Computed values

the RuNiGe2 (100) surface (No. 4) (14.3 Å thick) was studied in PBE, where its surface energy equals 1.4 J/m².
Within AM05, the (001) surface of FeGa3 (P42/mnm) (13.1 Å film) (remark: doubtful: it includes the strain energy of another functional's geometry) is found to have a surface energy of 2.0 J/m².
Within PBE, the Ti2SO (010) surface (No. 44) (6.1 Å thick) is found to have a surface energy of 1.5 J/m².
the PdNi3GeSi (010) surface (No. 11) (3.8 Å thick) was studied in MACE-MPA-0 (machine-learned potential), where its surface energy equals 1.6 J/m².
Within r2SCAN, the Heusler TiRu2Al (110) surface (No. 225) (4.3 Å thick) (remark: doubtful: it includes the strain energy of another functional's geometry) is found to have a surface energy of 2.6 J/m².
Within PW91, the (10-10) surface of WMoSi2 (P-3m1) (10.7 Å film) (remark: doubtful: it includes the strain energy of another functional's geometry) is found to have a surface energy of 2.1 J/m².
Within PBEsol, the (111) surface of W (Im-3m) (10.0 Å film) is found to have a surface energy of 3.9 J/m². Measurements on W (Im-3m) find a mean surface energy of 2.9 J/m².
the Zn2STe (11-20) surface (No. 156) (8.1 Å thick) was studied in LDA (remark: doubtful: it includes the strain energy of another functional's geometry), where its surface energy equals 0.3 J/m².
the YAlSi (110) surface (No. 63) (14.9 Å thick) was studied in PET-OMat-S (machine-learned potential), where its surface energy equals 1.3 J/m².
the In3PAs2 (010) surface (No. 44) (12.8 Å thick) was studied in optB88-vdW (remark: doubtful: it includes the strain energy of another functional's geometry), where its surface energy equals 0.6 J/m².
the Ta4WC5 (100) surface (No. 87) (14.1 Å thick) was studied in PET-OMAD-S (machine-learned potential), where its surface energy equals 2.2 J/m².
The (100) surface of IrRh5 (C2/m) (6.6 Å film) was studied in MACE-MPA-0 (machine-learned potential), where its surface energy equals 1.9 J/m².
the HfTiN (010) surface (No. 65) (3.7 Å thick) was studied in PBEsol, where its surface energy equals 2.7 J/m².
Within WC, the SrAu2 (11-20) surface (No. 191) (7.2 Å thick) (remark: doubtful: it includes the strain energy of another functional's geometry) is found to have a surface energy of 1.0 J/m².
Within optB88-vdW, the Li2AuGa (110) surface (No. 216) (8.7 Å thick) (remark: doubtful: it includes the strain energy of another functional's geometry) is found to have a surface energy of 0.9 J/m².
The (110) surface of L10 NiFe (P4/mmm) (7.0 Å film) was studied in RPBE (remark: doubtful: it includes the strain energy of another functional's geometry), where its surface energy equals 2.1 J/m².
Within r2SCAN, the AlB2N2P (100) surface (No. 44) (5.1 Å thick) (remark: doubtful: it includes the strain energy of another functional's geometry) is found to have a surface energy of 1.3 J/m².
Within PBEsol, the CaF2-type cobalt disilicide (110) surface (15.0 Å thick) is found to have a surface energy of 2.0 J/m².
the Sc2CSe (11-20) surface (No. 156) (3.8 Å thick) was studied in PBE, where its surface energy equals 0.2 J/m².
the HfPtSi (010) surface (No. 62) (7.7 Å thick) was studied in PET-OMat-S (machine-learned potential), where its surface energy equals 2.1 J/m².
Within PET-OMAD-S (machine-learned potential), the (100) surface of ZrTiO4 (C2/m) (15.2 Å film) is found to have a surface energy of 1.2 J/m².
Within r2SCAN, the (10-10) surface of wurtzite InN (P63mc) (6.2 Å film) is found to have a surface energy of 1.3 J/m².
Within PET-OMat-S (machine-learned potential), the RuCoAl2 (100) surface (No. 4) (9.3 Å thick) is found to have a surface energy of 2.5 J/m².
Within WC, a (110)-oriented surface of osbornite (titanium nitride) (7.5 Å thick) (remark: doubtful: it includes the strain energy of another functional's geometry) is found to have a surface energy of 3.0 J/m².